Computed values

Q: What does HSE give for the vacancy–N complex (V_{P}–N_{P}) in cubic InP (F-43m) (in its lowest form at each charge)?
A: The Fermi level above EV at which the stable charge state changes between +3 and +1, for a hydrostatic volume change of -1.5% is 0.155 eV, the Fermi level above EV at which the stable charge state changes between +3 and +1, for a hydrostatic volume change of +1.5% is 0.383 eV, the thermodynamic transition level +3/+1 above the valence band edge for -2% biaxial strain on (001), in the most stable defect orientation is 0.027 eV, the thermodynamic transition level +3/+1 above the valence band edge for +2% biaxial strain on (001), in the most stable defect orientation is 0.270 eV, the (+3/+1) charge transition level above the VBM at -1% strain under uniaxial stress along [110], most favorable defect orientation is 0.158 eV and the (+3/+1) charge transition level above the VBM at +1% strain under uniaxial stress along [110], most favorable defect orientation is 0.270 eV.